At the HSE06 on r2SCAN geometries level, an In atom (bonded to 5 O; 2.63 Å from the defect) at an O vacancy holding two H (charge +2; as one H on metal and a hydroxyl; the missing O was bonded to 2 In and 1 Ga; nearest metals Ga at 1.9 Å, In at 2.2 Å, In at 2.2 Å, In at 3.4 Å and In at 3.7 Å) in indium gallium oxide (amorphous, 2 In per 1 Ga) (remark: such values missed their lab check, which had only other elements; a learned potential made the glass) shows a quadrupole coupling C_Q of ¹¹⁵In of 295 MHz.
According to HSE06 on r2SCAN geometries, an In atom (with a share of the trapped electrons; neighbours O at 2.12, 2.14 and 2.15 Å; nearest metal Ga at 2.72 Å; 3.57 Å from the defect) at interstitial H (charge -1; as a hydroxyl; nearest metals Ga at 2.5 Å, Ga at 2.5 Å, Ga at 2.7 Å, Ga at 2.9 Å and Zn at 2.9 Å) in In-Ga-Zn oxide (amorphous, 1:4:1 metal atomic ratio) (remark: such values missed their lab check, which had only other elements; a learned potential made the glass; metals trap two of the electrons, and in HSE06 such forms are almost never as stable as charge +1; includes a lasting rearrangement of the glass) has a quadrupole coupling C_Q of ¹¹⁵In of -343 MHz and a field-gradient asymmetry η of 0.33.
According to DFT (r2SCAN), an In atom (bonded to 6 O at 2.13 to 2.34 Å) in In-Ga-Zn oxide (amorphous, 1:1:4 metal atomic ratio) (defect-free, melt-quenched sample 5) (remark: such values missed their lab check, which had only other elements; a learned potential made the glass) has a quadrupole coupling C_Q of ¹¹⁵In of -107 MHz and a field-gradient asymmetry η of 0.76.
According to DFT (r2SCAN), an In atom (bonded to 6 O; 3.31 Å from the defect) at interstitial H (charge -1; as a hydroxyl; nearest metals In at 2.5 Å, In at 2.5 Å, In at 2.8 Å, In at 3.0 Å and In at 3.3 Å) in indium gallium oxide (amorphous, 3 In per 1 Ga) (remark: such values missed their lab check, which had only other elements; a learned potential made the glass; it may ionize in a larger cell; metals trap two of the electrons, and in HSE06 such forms are almost never as stable as charge +1; includes a lasting rearrangement of the glass) has a quadrupole coupling C_Q of ¹¹⁵In of 159 MHz and a field-gradient asymmetry η of 0.49.
According to DFT (r2SCAN), an In atom (bonded to 7 O at 2.18 to 2.57 Å) in amorphous In-Ga-Zn oxide (In:Ga:Zn = 5:1:3) (defect-free, quenched sample 5) (remark: such values missed their lab check, which had only other elements; a learned potential made the glass; the sign means little, as η is near 1) has a quadrupole coupling C_Q of ¹¹⁵In of 132 MHz and a field-gradient asymmetry η of 0.91.
At the HSE06 on r2SCAN geometries level, an In atom (bonded to 4 O; 3.92 Å from the defect) at an O vacancy holding one H (charge +1; as H on metal; the missing O was bonded to 4 In; nearest metals In at 2.0 Å, In at 2.3 Å, In at 2.5 Å, In at 2.9 Å and Zn at 3.4 Å) in indium zinc oxide (amorphous, 5 In per 1 Zn) (remark: such values missed their lab check, which had only other elements; a learned potential made the glass) shows a quadrupole coupling C_Q of ¹¹⁵In of 379 MHz.
According to DFT (r2SCAN), an In atom (bonded to 4 O and 1 H; to 5 O without the defect; 2.00 Å from the defect) at an O vacancy holding one H (charge -1; as H on metal; the missing O was bonded to 2 In, 1 Ga and 1 Zn; nearest metals Ga at 2.1 Å, In at 2.2 Å, Zn at 2.2 Å, In at 2.4 Å and Zn at 3.2 Å) in In-Ga-Zn oxide (amorphous, 1:3:2 metal atomic ratio) (remark: such values missed their lab check, which had only other elements; a learned potential made the glass; it may ionize in a larger cell; metals trap two of the electrons, and in HSE06 such forms are almost never as stable as charge +1) has a quadrupole coupling C_Q of ¹¹⁵In of 254 MHz and a field-gradient asymmetry η of 0.62.
According to DFT (r2SCAN), an In atom (bonded to 6 O; 3.86 Å from the defect) at an O vacancy holding one H (charge -1; as H on metal; the missing O was bonded to 1 In, 1 Ga and 1 Zn; nearest metals Ga at 1.8 Å, Zn at 2.5 Å, In at 2.6 Å, Zn at 3.0 Å and In at 3.5 Å) in In-Ga-Zn oxide (amorphous, 4:2:3 metal atomic ratio) (remark: such values missed their lab check, which had only other elements; a learned potential made the glass; it may ionize in a larger cell; metals trap two of the electrons, and in HSE06 such forms are almost never as stable as charge +1) has a quadrupole coupling C_Q of ¹¹⁵In of 124 MHz and a field-gradient asymmetry η of 0.61.